- rhombohedral manganese sulfide (MnS) (R-3m, rhombohedral), neutral Mn monovacancy (V_Mn), 28-atom supercell, Mn-rich conditions: r2SCAN+rVV10 (remark: doubtful: it includes the strain energy of another functional's geometry) formation energy 2.88 eV
- orthorhombic silica (SiO2) (Fddd, orthorhombic): HSE06@PBE calculated widest gap near the Fermi level 7.614 eV, calculated gap between filled and empty levels 7.614 eV [expt.: SiO2 (amorphous, fused silica): band gap 9.0 eV (298 K)]
- rhombohedral ordered CdS0.25Se0.25Te0.5 (R3m, rhombohedral), Ga at the Cd position (Ga_Cd) (next to 3 Se and 1 Te), 1/16 substitution: r2SCAN (remark: doubtful) substitution energy 1.09 eV
- tetragonal Al2 Ni1 Pt1 (110) (P4/mmm, tetragonal), 8.4 Å slab: SevenNet-l3i5 (machine-learned potential) surface energy 1.26 J/m²
- C40 niobium disilicide (0001), 4.4 Å slab: PBE (remark: doubtful: it includes the strain energy of another functional's geometry) surface energy 2.11 J/m²
- orthorhombic ordered Sn0.5Si0.25Ge0.25O2 (Pmmm, orthorhombic): PBEsol+D3(BJ) formation energy -1.83 eV per atom
- rhombohedral Br1 P1 W1 (R3m, rhombohedral): PET-OMAD-S+D3(BJ) (machine-learned potential) lowest optical phonon at the zone centre (negative if imaginary) 166.4 cm⁻¹
- monoclinic ordered Si0.5Ge0.5 (Cm, monoclinic), neutral Ge monovacancy (V_Ge) (site 2 of 5), 30-atom supercell, Si-rich conditions: MACE-MPA-0 (machine-learned potential) formation energy 1.95 eV
- rhombohedral ordered Ge0.625Si0.375 (R3m, rhombohedral), B at the Si position (B_Si) (site 1 of 3), 1/12 substitution: PBEsol lattice constant a 3.911 Å, lattice constant c 38.46 Å, mean distance from the doped site to its 4 nearest neighbours 2.150 Å, change in volume per atom -2.630 %
- WSeTe (R3m), sheet, 2 layers: B3LYP (remark: doubtful) ionization potential 4.39 eV
- GaAl4P5 (Imm2), neutral Ga interstitial, 30-atom cell, from the pure elements: PBEsol+D3 (remark: doubtful: it includes the strain energy of another functional's geometry) formation energy 3.07 eV
- orthorhombic silicon carbide (SiC) (Ama2, orthorhombic), (100) facet, 5.7 Å slab: AM05 density of states within about 0.2 eV of the Fermi level 0.338 states/eV per atom
- Ta (Im-3m), (110) surface, 4.7 Å film: PBEsol (remark: doubtful: it includes the strain energy of another functional's geometry) surface energy 2.61 J/m² [expt.: Ta (bcc, Im-3m): mean surface energy 2.8 J/m²]
- orthorhombic lithium magnesium nitride, neutral Mg on the Li site (Mg_Li), periodic cell with 24 atoms: PBEsol mean outward shift of the defect site's first shell of neighbours 0.042 Å, largest shift of a host atom 0.154 Å
- orthorhombic Si6 Ta2 Zr1 (C222, orthorhombic), neutral Ta monovacancy (V_Ta), periodic cell with 36 atoms: SCAN density of states within about 0.4 eV of the Fermi level 0.280 states/eV per atom
- monoclinic Ba1 C1 Cl1 N1 S1 (010) (P21/m, monoclinic), 9.1 Å slab: optB86b-vdW ionization potential 5.82 eV